Relaxed structures from a DFT study of CdSe (P63mc); wurtzite structure, in shear on (10-10) along [-12-10]

They can include metastable forms, forms that only their symmetry keeps from distorting, and reference structures, such as a clean host or a free molecule. Many lattices were held, and may come from another functional.

The crystal (CdSe), relaxed in r2SCAN with its shear strain held at 1.4% and its other strains free:
{"group": "P2_1", "cell": {"a": 4.311, "b": 7.075, "c": 4.336, "beta": 119.39}, "sites": [["Cd", "2a", 0.1666, 0.4994, 0.8342], ["Se", "2a", 0.1669, 0.1236, 0.8291]]}

The crystal (CdSe), relaxed in r2SCAN with its shear strain held at 3.5% and its other strains free:
{"group": "P2_1", "cell": {"a": 4.275, "b": 7.073, "c": 4.332, "beta": 118.42}, "sites": [["Cd", "2a", 0.1665, 0.4994, 0.8351], ["Se", "2a", 0.1679, 0.1236, 0.8235]]}

The crystal (CdSe), relaxed in r2SCAN with its shear strain held at 7% and its other strains free:
{"group": "P2_1", "cell": {"a": 4.22, "b": 7.066, "c": 4.315, "beta": 116.68}, "sites": [["Cd", "2a", 0.3352, 0.9994, 0.6644], ["Se", "2a", 0.327, 0.6236, 0.6844]]}

The crystal (CdSe), relaxed in r2SCAN with its shear strain held at 10.5% and its other strains free:
{"group": "P2_1", "cell": {"a": 4.172, "b": 7.053, "c": 4.288, "beta": 114.8}, "sites": [["Cd", "2a", 0.1606, 0.4993, 0.3367], ["Se", "2a", 0.1821, 0.1237, 0.3075]]}

The crystal (CdSe), relaxed in r2SCAN with its shear strain held at 14% and its other strains free:
{"group": "P2_1", "cell": {"a": 4.131, "b": 7.03, "c": 4.254, "beta": 112.81}, "sites": [["Cd", "2a", 0.1565, 0.4991, 0.3395], ["Se", "2a", 0.193, 0.1239, 0.2983]]}

The crystal (CdSe), relaxed in r2SCAN with its shear strain held at 17.5% and its other strains free:
{"group": "P2_1", "cell": {"a": 4.095, "b": 7.0, "c": 4.216, "beta": 110.75}, "sites": [["Cd", "2a", 0.3474, 0.9989, 0.6577], ["Se", "2a", 0.2951, 0.6241, 0.7111]]}

The crystal (CdSe), relaxed in r2SCAN with its shear strain held at 21% and its other strains free:
{"group": "P2_1", "cell": {"a": 4.063, "b": 6.962, "c": 4.175, "beta": 108.64}, "sites": [["Cd", "2a", 0.3512, 0.9987, 0.6553], ["Se", "2a", 0.2826, 0.6243, 0.7208]]}

The crystal (CdSe), relaxed in r2SCAN with its shear strain held at 24.5% and its other strains free:
{"group": "P2_1", "cell": {"a": 4.034, "b": 6.916, "c": 4.134, "beta": 106.51}, "sites": [["Cd", "2a", 0.3543, 0.9985, 0.6535], ["Se", "2a", 0.2702, 0.6245, 0.7305]]}

The crystal (CdSe), relaxed in r2SCAN with its shear strain held at 31.5% and its other strains free:
{"group": "P2_1", "cell": {"a": 3.985, "b": 6.825, "c": 4.052, "beta": 102.21}, "sites": [["Cd", "2a", 0.1475, 0.499, 0.8464], ["Se", "2a", 0.2495, 0.124, 0.7516]]}

The crystal (CdSe), relaxed in r2SCAN with its shear strain held at 35% and its other strains free:
{"group": "P2_1", "cell": {"a": 3.961, "b": 6.785, "c": 4.01, "beta": 100.03}, "sites": [["Cd", "2a", 0.1536, 0.5001, 0.8418], ["Se", "2a", 0.2565, 0.1229, 0.7447]]}

The crystal (CdSe), relaxed in r2SCAN with its shear strain held at 28% and its other strains free:
{"group": "P2_1", "cell": {"a": 4.008, "b": 6.869, "c": 4.093, "beta": 104.37}, "sites": [["Cd", "2a", 0.3546, 0.9986, 0.6527], ["Se", "2a", 0.2596, 0.6244, 0.7397]]}

The crystal (CdSe), relaxed in PBEsol with its shear strain held at 1.4% and its other strains free:
{"group": "P2_1", "cell": {"a": 4.277, "b": 7.023, "c": 4.302, "beta": 119.39}, "sites": [["Cd", "2a", 0.3332, 0.9993, 0.6658], ["Se", "2a", 0.3333, 0.6237, 0.6705]]}

The crystal (CdSe), relaxed in PBEsol with its shear strain held at 3.5% and its other strains free:
{"group": "P2_1", "cell": {"a": 4.24, "b": 7.021, "c": 4.297, "beta": 118.42}, "sites": [["Cd", "2a", 0.1666, 0.4993, 0.8352], ["Se", "2a", 0.1678, 0.1237, 0.8233]]}

The crystal (CdSe), relaxed in PBEsol with its shear strain held at 7% and its other strains free:
{"group": "P2_1", "cell": {"a": 4.184, "b": 7.015, "c": 4.281, "beta": 116.7}, "sites": [["Cd", "2a", 0.3354, 0.9993, 0.6637], ["Se", "2a", 0.327, 0.6237, 0.6853]]}

The crystal (CdSe), relaxed in PBEsol with its shear strain held at 10.5% and its other strains free:
{"group": "P2_1", "cell": {"a": 4.136, "b": 7.003, "c": 4.255, "beta": 114.82}, "sites": [["Cd", "2a", 0.1602, 0.4991, 0.838], ["Se", "2a", 0.1822, 0.1239, 0.8063]]}

The crystal (CdSe), relaxed in PBEsol with its shear strain held at 14% and its other strains free:
{"group": "P2_1", "cell": {"a": 4.093, "b": 6.982, "c": 4.221, "beta": 112.84}, "sites": [["Cd", "2a", 0.1555, 0.4988, 0.8406], ["Se", "2a", 0.1934, 0.1242, 0.797]]}

The crystal (CdSe), relaxed in PBEsol with its shear strain held at 17.5% and its other strains free:
{"group": "P2_1", "cell": {"a": 4.056, "b": 6.953, "c": 4.183, "beta": 110.79}, "sites": [["Cd", "2a", 0.151, 0.4984, 0.8437], ["Se", "2a", 0.2058, 0.1246, 0.7873]]}

The crystal (CdSe), relaxed in PBEsol with its shear strain held at 21% and its other strains free:
{"group": "P2_1", "cell": {"a": 4.023, "b": 6.914, "c": 4.141, "beta": 108.67}, "sites": [["Cd", "2a", 0.3536, 0.998, 0.653], ["Se", "2a", 0.2809, 0.625, 0.7232]]}

The crystal (CdSe), relaxed in PBEsol with its shear strain held at 24.5% and its other strains free:
{"group": "P2_1", "cell": {"a": 3.993, "b": 6.869, "c": 4.098, "beta": 106.53}, "sites": [["Cd", "2a", 0.1423, 0.4977, 0.8492], ["Se", "2a", 0.2326, 0.1253, 0.7666]]}

The crystal (CdSe), relaxed in PBEsol with its shear strain held at 31.5% and its other strains free:
{"group": "P2_1", "cell": {"a": 3.94, "b": 6.775, "c": 4.012, "beta": 102.19}, "sites": [["Cd", "2a", 0.1422, 0.4978, 0.35], ["Se", "2a", 0.2549, 0.1252, 0.2472]]}

The crystal (CdSe), relaxed in PBEsol with its shear strain held at 28% and its other strains free:
{"group": "P2_1", "cell": {"a": 3.966, "b": 6.82, "c": 4.055, "beta": 104.37}, "sites": [["Cd", "2a", 0.359, 0.9976, 0.6494], ["Se", "2a", 0.2555, 0.6254, 0.7435]]}

The crystal (CdSe), relaxed in RPBE with its shear strain held at 1.4% and its other strains free:
{"group": "P2_1", "cell": {"a": 4.419, "b": 7.255, "c": 4.445, "beta": 119.39}, "sites": [["Cd", "2a", 0.1666, 0.4994, 0.8346], ["Se", "2a", 0.1668, 0.1236, 0.8293]]}

The crystal (CdSe), relaxed in RPBE with its shear strain held at 3.5% and its other strains free:
{"group": "P2_1", "cell": {"a": 4.382, "b": 7.253, "c": 4.441, "beta": 118.43}, "sites": [["Cd", "2a", 0.1665, 0.4994, 0.3353], ["Se", "2a", 0.1678, 0.1236, 0.3242]]}

The crystal (CdSe), relaxed in RPBE with its shear strain held at 7% and its other strains free:
{"group": "P2_1", "cell": {"a": 4.324, "b": 7.249, "c": 4.427, "beta": 116.72}, "sites": [["Cd", "2a", 0.1653, 0.4994, 0.8357], ["Se", "2a", 0.1714, 0.1236, 0.8169]]}

The crystal (CdSe), relaxed in RPBE with its shear strain held at 10.5% and its other strains free:
{"group": "P2_1", "cell": {"a": 4.274, "b": 7.238, "c": 4.405, "beta": 114.88}, "sites": [["Cd", "2a", 0.1632, 0.4992, 0.8372], ["Se", "2a", 0.1776, 0.1238, 0.8094]]}

The crystal (CdSe), relaxed in RPBE with its shear strain held at 14% and its other strains free:
{"group": "P2_1", "cell": {"a": 4.231, "b": 7.221, "c": 4.376, "beta": 112.94}, "sites": [["Cd", "2a", 0.1601, 0.4989, 0.8395], ["Se", "2a", 0.1864, 0.1241, 0.8016]]}

The crystal (CdSe), relaxed in RPBE with its shear strain held at 17.5% and its other strains free:
{"group": "P2_1", "cell": {"a": 4.194, "b": 7.199, "c": 4.342, "beta": 110.91}, "sites": [["Cd", "2a", 0.1566, 0.4986, 0.8411], ["Se", "2a", 0.1963, 0.1244, 0.7941]]}

The crystal (CdSe), relaxed in RPBE with its shear strain held at 21% and its other strains free:
{"group": "P2_1", "cell": {"a": 4.162, "b": 7.17, "c": 4.305, "beta": 108.83}, "sites": [["Cd", "2a", 0.1532, 0.4981, 0.3432], ["Se", "2a", 0.2069, 0.1249, 0.286]]}

The crystal (CdSe), relaxed in RPBE with its shear strain held at 24.5% and its other strains free:
{"group": "P2_1", "cell": {"a": 4.135, "b": 7.136, "c": 4.266, "beta": 106.72}, "sites": [["Cd", "2a", 0.1503, 0.4977, 0.3451], ["Se", "2a", 0.2177, 0.1253, 0.2776]]}

The crystal (CdSe), relaxed in RPBE with its shear strain held at 28% and its other strains free:
{"group": "P2_1", "cell": {"a": 4.111, "b": 7.102, "c": 4.227, "beta": 104.59}, "sites": [["Cd", "2a", 0.1483, 0.4973, 0.8465], ["Se", "2a", 0.2282, 0.1257, 0.7693]]}

The crystal (CdSe), relaxed in RPBE with its shear strain held at 35% and its other strains free:
{"group": "P2_1", "cell": {"a": 4.069, "b": 7.033, "c": 4.147, "beta": 100.28}, "sites": [["Cd", "2a", 0.1478, 0.4969, 0.3453], ["Se", "2a", 0.2471, 0.1261, 0.2537]]}

The crystal (CdSe), relaxed in RPBE with its shear strain held at 38.5% and its other strains free:
{"group": "P2_1", "cell": {"a": 4.046, "b": 7.005, "c": 4.104, "beta": 98.09}, "sites": [["Cd", "2a", 0.1517, 0.4974, 0.8404], ["Se", "2a", 0.2546, 0.1256, 0.7471]]}

The crystal (CdSe), relaxed in RPBE with its shear strain held at 31.5% and its other strains free:
{"group": "P2_1", "cell": {"a": 4.089, "b": 7.064, "c": 4.188, "beta": 102.44}, "sites": [["Cd", "2a", 0.1471, 0.497, 0.3468], ["Se", "2a", 0.2382, 0.126, 0.2612]]}
